First-principles data

When Y3Ni2Zn9 [Immm] is calculated with r²SCAN, the electrons per atom (filled shells, Y 4d) is 2.7, the band centre from the Fermi level (filled shells, Y 4d) is -2.24 eV, the electrons per atom (filled shells, Ni 3d) is 9.0, the band centre from the Fermi level (filled shells, Ni 3d) is -1.66 eV, the electrons per atom (filled shells, Zn 3d) is 9.9 and the band centre from the Fermi level (filled shells, Zn 3d) is -7.45 eV.

When Mg2 Sc1 Se3 [C2/m] is calculated with r²SCAN, the electrons per atom (filled shells, Sc 3d) is 1.9, the band centre from the Fermi level (filled shells, Sc 3d) is -3.17 eV, the electrons per atom (filled shells, Se 4p) is 5.2 and the band centre from the Fermi level (filled shells, Se 4p) is -4.99 eV.

We ran r2SCAN+rVV10 on Br6 Li1 Tl5 [C2/m] and found that its electrons per atom (filled shells, Tl 6s) is 1.9, its band centre from the valence band top (filled shells, Tl 6s) is -3.70 eV, its electrons per atom (filled shells, Tl 6p) is 0.8, its electrons per atom (filled shells, Br 4p) is 5.4 and its band centre from the valence band top (filled shells, Br 4p) is -1.80 eV.

When Ca8Ir2Pd [Cm] is calculated with r²SCAN, the electrons per atom (filled shells, Ir 5d) is 8.9, the band centre from the Fermi level (filled shells, Ir 5d) is -1.90 eV, the electrons per atom (filled shells, Pd 4d) is 9.7 and the band centre from the Fermi level (filled shells, Pd 4d) is -2.70 eV.

We ran r²SCAN on LaPaS3 [Pnma] and found that its electrons per atom (filled shells, La 5d) is 1.8, its electrons per atom (filled shells, La 4f) is 0.2, its band centre from the Fermi level (filled shells, La 4f) is -3.01 eV, its electrons per atom (filled shells, Pa 6d) is 2.4, its electrons per atom (filled shells, Pa 5f) is 1.7 and its band centre from the Fermi level (filled shells, Pa 5f) is -1.27 eV.

We ran r²SCAN on Co10 Fe1 Ge5 Mn4 [R-3m] and found that its electrons per atom (filled shells, Ge 4s) is 1.4, its band centre from the Fermi level (filled shells, Ge 4s) is -10.14 eV, its electrons per atom (filled shells, Ge 4p) is 3.3 and its band centre from the Fermi level (filled shells, Ge 4p) is -4.72 eV.

When Ga3 Mg1 Pt3 [R-3] is calculated with r²SCAN, the electrons per atom (filled shells, Pt 5d) is 9.0, the band centre from the Fermi level (filled shells, Pt 5d) is -3.64 eV, the electrons per atom (filled shells, Ga 4s) is 1.2, the band centre from the Fermi level (filled shells, Ga 4s) is -7.01 eV, the electrons per atom (filled shells, Ga 4p) is 2.2 and the band centre from the Fermi level (filled shells, Ga 4p) is -4.12 eV.

When Ba8 Pt1 Rh2 [C2/m] is calculated with r2SCAN+rVV10, the electrons per atom (filled shells, Ba 5p) is 6.0, the band centre from the Fermi level (filled shells, Ba 5p) is -14.08 eV, the electrons per atom (filled shells, Rh 4d) is 9.1, the band centre from the Fermi level (filled shells, Rh 4d) is -1.84 eV, the electrons per atom (filled shells, Pt 5d) is 9.5 and the band centre from the Fermi level (filled shells, Pt 5d) is -2.87 eV.

We ran r²SCAN on Cu4 Sc1 Y3 [P4/mmm] and found that its electrons per atom (filled shells, Y 4d) is 2.3, its band centre from the Fermi level (filled shells, Y 4d) is -1.98 eV, its electrons per atom (filled shells, Sc 3d) is 1.9, its band centre from the Fermi level (filled shells, Sc 3d) is -1.83 eV, its electrons per atom (filled shells, Cu 3d) is 9.7 and its band centre from the Fermi level (filled shells, Cu 3d) is -3.19 eV.

When Cu5 La4 Ni2 [P2/m] is calculated with r²SCAN, the electrons per atom (filled shells, La 5d) is 2.4, the band centre from the Fermi level (filled shells, La 5d) is -2.26 eV, the electrons per atom (filled shells, La 4f) is 0.2, the band centre from the Fermi level (filled shells, La 4f) is -1.90 eV, the electrons per atom (filled shells, Ni 3d) is 8.9 and the band centre from the Fermi level (filled shells, Ni 3d) is -1.84 eV.

We ran r2SCAN+rVV10 on Ba2 Ge1 S5 Sc1 [Cmc21] and found that its electrons per atom (filled shells, S 3p) is 5.0 and its band centre from the Fermi level (filled shells, S 3p) is -3.67 eV.

We ran r2SCAN+rVV10 on C3H3AgN2O3S [P21/c] and found that its electrons per atom (filled shells, N 2p) is 3.2, its band centre from the valence band top (filled shells, N 2p) is -5.70 eV, its electrons per atom (filled shells, H 1s) is 0.6, its band centre from the valence band top (filled shells, H 1s) is -7.73 eV, its electrons per atom (filled shells, S 3p) is 1.2 and its band centre from the valence band top (filled shells, S 3p) is -7.04 eV.

When La1 Pu1 Rb2 Se4 [P2/m] is calculated with r2SCAN+rVV10, the electrons per atom (filled shells, Pu 5f) is 5.3, the band centre from the valence band top (filled shells, Pu 5f) is -0.65 eV, the electrons per atom (filled shells, Se 4p) is 4.8 and the band centre from the valence band top (filled shells, Se 4p) is -2.20 eV.

When Ag1 Ca3 Si3 [C2/m] is calculated with r²SCAN, the electrons per atom (filled shells, Ag 4d) is 9.8, the band centre from the Fermi level (filled shells, Ag 4d) is -5.32 eV, the electrons per atom (filled shells, Si 3p) is 3.7 and the band centre from the Fermi level (filled shells, Si 3p) is -2.40 eV.

When Au1 O4 P1 [C2/c] is calculated with r²SCAN, the electrons per atom (filled shells, Au 5d) is 8.8, the band centre from the valence band top (filled shells, Au 5d) is -3.28 eV, the electrons per atom (filled shells, P 3p) is 1.0, the band centre from the valence band top (filled shells, P 3p) is -5.50 eV, the electrons per atom (filled shells, O 2p) is 5.0 and the band centre from the valence band top (filled shells, O 2p) is -3.40 eV.

When Br2 Pt1 [R-3m] is calculated with r2SCAN+rVV10, the electrons per atom (filled shells, Pt 5d) is 8.8, the band centre from the valence band top (filled shells, Pt 5d) is -1.92 eV, the electrons per atom (filled shells, Br 4p) is 5.2 and the band centre from the valence band top (filled shells, Br 4p) is -3.17 eV.

We ran r2SCAN+rVV10 on Ca3 S4 Sb2 Te2 [R-3m] and found that its electrons per atom (filled shells, Sb 5s) is 1.9, its band centre from the valence band top (filled shells, Sb 5s) is -8.50 eV, its electrons per atom (filled shells, Sb 5p) is 2.6, its electrons per atom (filled shells, Te 5s) is 1.9, its band centre from the valence band top (filled shells, Te 5s) is -11.03 eV and its electrons per atom (filled shells, Te 5p) is 4.2.

We ran r2SCAN+rVV10 on AgBrCl [Cm] and found that its electrons per atom (filled shells, Ag 4d) is 9.6, its band centre from the Fermi level (filled shells, Ag 4d) is -3.57 eV, its electrons per atom (filled shells, Br 4p) is 5.3, its band centre from the Fermi level (filled shells, Br 4p) is -2.50 eV, its electrons per atom (filled shells, Cl 3p) is 5.5 and its band centre from the Fermi level (filled shells, Cl 3p) is -2.87 eV.

We ran r²SCAN on Y2NiTe [Cmcm] and found that its electrons per atom (filled shells, Y 4d) is 2.1, its band centre from the Fermi level (filled shells, Y 4d) is -2.22 eV, its electrons per atom (filled shells, Ni 3d) is 8.9, its band centre from the Fermi level (filled shells, Ni 3d) is -1.77 eV, its electrons per atom (filled shells, Te 5s) is 1.7 and its band centre from the Fermi level (filled shells, Te 5s) is -12.18 eV.

When Cs3 Ga2 S4 [C2/c] is calculated with r2SCAN+rVV10, the electrons per atom (filled shells, Cs 5p) is 5.9, the band centre from the Fermi level (filled shells, Cs 5p) is -10.15 eV, the electrons per atom (filled shells, Ga 4s) is 1.2, the band centre from the Fermi level (filled shells, Ga 4s) is -7.60 eV, the electrons per atom (filled shells, Ga 4p) is 1.7 and the electrons per atom (filled shells, S 3p) is 4.9.

When B1 S2 Y3 [Fddd] is calculated with r²SCAN, the electrons per atom (filled shells, Y 4d) is 1.9, the electrons per atom (filled shells, B 2p) is 2.7, the band centre from the Fermi level (filled shells, B 2p) is -0.63 eV, the electrons per atom (filled shells, S 3p) is 4.7 and the band centre from the Fermi level (filled shells, S 3p) is -4.22 eV.

When Ca3In3Al [C2/m] is calculated with r²SCAN, the electrons per atom (filled shells, In 5s) is 1.3, the band centre from the Fermi level (filled shells, In 5s) is -5.47 eV, the electrons per atom (filled shells, In 5p) is 2.8, the band centre from the Fermi level (filled shells, In 5p) is -1.82 eV, the electrons per atom (filled shells, Al 3p) is 2.5 and the band centre from the Fermi level (filled shells, Al 3p) is -2.64 eV.

We ran r2SCAN+rVV10 on C12H12Br2CdN4O6 [Fdd2] and found that its electrons per atom (filled shells, Cd 4d) is 10, its band centre from the valence band top (filled shells, Cd 4d) is -6.75 eV, its electrons per atom (filled shells, C 2p) is 2.7, its band centre from the valence band top (filled shells, C 2p) is -5.00 eV, its electrons per atom (filled shells, O 2p) is 4.4 and its band centre from the valence band top (filled shells, O 2p) is -3.26 eV.

We ran r²SCAN on Ba2 La2 Mg2 O12 Ti1 W1 [P-3m1] and found that its electrons per atom (filled shells, Ba 5p) is 5.9, its band centre from the valence band top (filled shells, Ba 5p) is -10.62 eV, its electrons per atom (filled shells, La 5d) is 1.1, its band centre from the valence band top (filled shells, La 5d) is -2.49 eV, its electrons per atom (filled shells, La 4f) is 0.2 and its band centre from the valence band top (filled shells, La 4f) is -1.51 eV.

We ran r2SCAN+rVV10 on Ag1 Ba1 In1 Te3 [P21/m] and found that its electrons per atom (filled shells, In 5p) is 1.7, its electrons per atom (filled shells, Te 5s) is 1.8, its band centre from the valence band top (filled shells, Te 5s) is -10.80 eV, its electrons per atom (filled shells, Te 5p) is 4.8 and its band centre from the valence band top (filled shells, Te 5p) is -2.18 eV.

When Ga1 O4 Ta1 [C2/m] is calculated with r²SCAN, the electrons per atom (filled shells, O 2p) is 4.9 and the band centre from the valence band top (filled shells, O 2p) is -2.21 eV.

When LaNi6Si4 [P-6m2] is calculated with r²SCAN, the electrons per atom (filled shells, Si 3p) is 3.0 and the band centre from the Fermi level (filled shells, Si 3p) is -4.34 eV.

When B3 K2 O8 Sb1 [P21/c] is calculated with r²SCAN, the electrons per atom (filled shells, K 3p) is 6.0, the band centre from the valence band top (filled shells, K 3p) is -11.01 eV, the electrons per atom (filled shells, Sb 5s) is 0.7, the band centre from the valence band top (filled shells, Sb 5s) is -8.67 eV, the electrons per atom (filled shells, Sb 5p) is 1.2 and the band centre from the valence band top (filled shells, Sb 5p) is -5.34 eV.

When Ca1 F6 Fe1 Sn1 [P42nm] is calculated with r2SCAN+U, the electrons per atom (filled shells, Fe 3d) is 6.1, the band centre from the valence band top (filled shells, Fe 3d) is -3.25 eV, the electrons per atom (filled shells, Sn 5s) is 1.8, the band centre from the valence band top (filled shells, Sn 5s) is -4.03 eV, the electrons per atom (filled shells, Sn 5p) is 0.7 and the band centre from the valence band top (filled shells, Sn 5p) is -5.42 eV.

When Ag1 Hf1 Pd1 Ti1 [P4mm] is calculated with r²SCAN, the electrons per atom (filled shells, Ag 4d) is 9.7 and the band centre from the Fermi level (filled shells, Ag 4d) is -5.30 eV.

When As2 Nb2 V3 [C2/m] is calculated with r²SCAN, the electrons per atom (filled shells, As 4p) is 3.7 and the band centre from the Fermi level (filled shells, As 4p) is -4.91 eV.

We ran r²SCAN on In2AlCrS6 [C2/c] and found that its electrons per atom (filled shells, S 3p) is 4.7 and its band centre from the valence band top (filled shells, S 3p) is -2.71 eV.